cation–anion co-doped tetragonal ZrO$_{2}$ (P42/nmc) with Sc on 6.25% of cation sites and F on 3.12% of anion sites, cell and ions relaxed to zero stress, single Zr$_{30}$Sc$_{2}$O$_{62}$F$_{2}$ SQS cell; r2SCAN+rVV10 (remark: not checked against measurements); average ion-clamped dielectric constant ε$_{∞}$: 5.00